DFT results

MgLa2SnO6 [R-3], under uniaxial strain of +2.4% in the [0001] direction, other dimensions fixed by optPBE-vdW -> lowest ω_opt(Γ) (< 0 if imaginary) -47.44 cm-1
ZrSn2S4Se2 [P3m1], +3% uniaxial strain parallel to [11-20] by MACE-MPA-0+D3(BJ) (machine-learned potential) -> lowest ω_opt(Γ) (< 0 if imaginary) 21.00 cm-1
Cu2CdSiSSe3 [Cm] by PET-MAD-S 1.6+D3(BJ) (machine-learned potential) -> lowest ω_opt(Γ) (< 0 if imaginary) 42.36 cm-1
Zn2PbO4 [Cmmm] by PBEsol -> lowest ω_opt(Γ) (< 0 if imaginary) 67.09 cm-1